Compound	Symmetry	Case	Method	Result
LuRu	Pm-3m	(3 1 0) surface	DFT-r2SCAN	surface energy 2.0 J/m²
Ti2AgBe2	P4/mbm	(3 1 0) surface	DFT-r2SCAN	work function 4.3 eV
La2Pt2O7	Fd-3m	-	the study of doping limits (r2SCAN, against HSE06's band edges)	p-type doping limit above the valence-band top -0.60 eV
ZnAlSbTe	R3m	-	r2SCAN+rVV10	energy of the cheapest swap of two unlike atoms 0.44 eV
Mg15CdB144N16	R3m	-	DFT-HSE06	calculated band gap with spin-orbit coupling 2.32 eV
Sr2GeO4	Pna21	interstitial Ag	r2SCAN, against HSE06's band edges	defect's donor level, below the conduction-band bottom 1.50 eV; defect's acceptor level, above the valence-band top 3.97 eV; defect's deepest level, from the nearer band edge 1.50 eV
Hf15WO32	P1	-	DFT-r2SCAN	volume 11 Å³ per atom
Pb15CoTe24	P1	-	r2SCAN+rVV10	density 7.67 g/cm³; energy above competing phases 102 meV/atom; cohesive energy 3.07 eV/atom
Rh7Sn	Fm-3m	-	DFT-r2SCAN	magnetic moment 0.0 μB per atom
Hg24Zn7NbSe32	I-42m	-	r2SCAN+rVV10	volume 27 Å³ per atom
Zr2Be17	R-3m	-	r2SCAN+rVV10	magnetic moment 0.0 μB per atom
ErAl2	Fd-3m	(1 0 0) surface	DFT-r2SCAN	work function 3.4 eV